DFT results

| formula | space group | system | functional | remark | Hf 4f XPS binding energy shift from the pristine host (initial-state approximation, one atom 2.7 Å away from the defect center) [eV] | Hf 4f XPS binding energy shift from the pristine host (initial-state approximation, one atom 2.9 Å away from the defect center) [eV] | Hf 4f XPS binding energy shift from the pristine host (initial-state approximation, one atom 3.3 Å away from the defect center) [eV] |
|---|---|---|---|---|---|---|---|
| monoclinic HfO<sub>2</sub> | P2<sub>1</sub>/c, No. 14 | (H<sub>i</sub>–Zr<sub>Hf</sub>) defect complex, charge +1 | r2SCAN meta-GGA | such values missed their lab check, which had only other elements; the frozen core may make Hf's shifts 10 to 20% too large | 0.36 | 0.41 | 0.19 |